Simulation summary

| Crystal | Functional | Remark | Activation barrier for atomic exchange between the adatom and the surface layer [eV] |
|---|---|---|---|
| single ruthenium adatom on copper (110) subjected to 1.5% in-plane biaxial compression | r2SCAN+rVV10 | not checked against measurements | 0.342 |
| individual tungsten adatom on a two-monolayer pseudomorphic palladium film on Mo(110) | r2SCAN+rVV10 | not checked against measurements; a lower site may have been missed; the adatom is metastable, as it's lower once it enters or rearranges the surface; it may sink or react before it hops; the adatom is partly embedded, or the surface buckles under it; probably depends on the cell's size; the added element's arrangement is assumed | 0.177 |